DFT results

formula  symmetry  functional  remark  result
ordered Sr₀.₅Ca₀.₅O  I4₁/amd  rigid-ion Morse (force field)  without LO-TO splitting  highest phonon wavenumber at q = 0 (without LO–TO splitting) 478 cm-1
Ge1 In2 Mg1 N4  I-4  DFT (PBEsol)  -  calculated energy gap 0.88 eV